{"compound": "tetragonal Al2AuIr2CoTi2", "space_group": "#115", "method": "r²SCAN", "Drude plasma energy ħΩ_p [eV]": 3.42, "vF,rms [×10⁵ m/s]": 3.51, "ρλ [×10⁻¹⁶ Ω m²]": 15.4, "lowest Drude plasma frequency [eV]": 3.34, "maximum plasma energy ħω_p [eV]": 3.59, "figure of merit ρλ along the optimal transport axis [×10⁻¹⁶ Ω m²]": 14.1}
{"compound": "tetragonal Al3Au5", "space_group": "#123", "method": "r²SCAN", "L*": 84, "CIELAB red-green coordinate a*": 1, "colour coordinate b*": 2, "CIELAB chroma C*": 3}
{"compound": "monoclinic KZnBr3·2H2O", "space_group": "#14", "method": "r2SCAN shifted to the HSE06 gap", "n(589 nm) at 21° from c": 1.68, "refractive index nb at 589 nm": 1.68, "refractive index at 589 nm for light polarized at 47° to a": 1.73}
{"compound": "monoclinic IrAuSe4", "space_group": "#10", "method": "r²SCAN", "single-crystal elastic constant C11 [GPa]": 83.2, "single-crystal elastic constant C12 [GPa]": 42.9, "single-crystal elastic constant C13 [GPa]": 13.2, "single-crystal elastic constant C22 [GPa]": 175, "single-crystal elastic constant C23 [GPa]": 33.6, "single-crystal elastic constant C33 [GPa]": 94.3}
{"compound": "rhombohedral CaSrTl2Br6", "space_group": "#146", "method": "r2SCAN+rVV10 shifted to the HSE06 gap", "refractive index at 589 nm (E ⊥ c)": 1.94, "refractive index nc at 589 nm": 1.90}
{"compound": "orthorhombic GaZnSc3", "space_group": "#63", "method": "r²SCAN", "product of resistivity and electron mean free path along the least favourable axis [×10⁻¹⁶ Ω m²]": 53.1, "transport spin polarization Pt [%]": -6}
{"compound": "tetragonal Au4MnTi", "space_group": "#123", "method": "r²SCAN", "net magnetic moment μ [μB/atom]": 0.56}
{"compound": "orthorhombic WTi2Ge6", "space_group": "#21", "method": "r²SCAN", "C_abs/V of a small sphere in water (400–700 nm) [μm²/μm³]": 8.6, "C_abs/V of a small sphere in water (700–1350 nm) [μm²/μm³]": 3.7}